Calculated properties

NiCoScB₂ (space group I4̄m2, #119), lattice fixed to that of YCoNiB₂; r²SCAN; calculated E_g: 0.00 eV
SnGe2S5Te (space group P1), on the lattice of Hf2SnS5Te; r2SCAN+SOC; calculated E_g: 0.42 eV
rutile-type ZrO2 (space group P42/mnm); GGA-PBEsol; calculated E_g: 3.59 eV [measured: ZrO2 (phase not stated): band gap = 5.8 eV (gate oxide)]
La2InGe (space group Fm-3m); HSE06; calculated E_g: 0.00 eV
Pd₃Ca₂As (space group R3̄m, #166); optB88-vdW; calculated E_g: 0.00 eV
ZnCaSrAs₂ (space group Cmc2₁, #36); DD-r2SCANH; calculated E_g: 1.63 eV
CsMgRbF₄ (space group I4mm, #107); r²SCAN; calculated E_g: 7.06 eV
rhombohedral BiBaO₃; HISS; calculated E_g: 1.51 eV